- clean Mo(110), bis(acetylacetonato)dioxomolybdenum adsorbed on a full inhibitor layer of aniline (bound by aniline → C6H6N* + ½ H2; 2.6 per nm²), surface cell area 1.54 nm²: optB88-vdW//r²SCAN+rVV10 (remark: not checked against measurements) molecular ΔE_ads (negative for binding) -1.34 eV
- bare W(110), MoOF4 adsorbed on a full inhibitor layer of acetylacetone (enol) (bound by Hacac → C5H7O2* + ½ H2; 2.7 per nm²), 1.48 nm² cell: rev-vdW-DF2//r²SCAN+rVV10 (remark: not checked against measurements; the adsorbed precursor is ionized, so this holds only at about one per cell) molecular ΔE_ads (negative for binding) -0.92 eV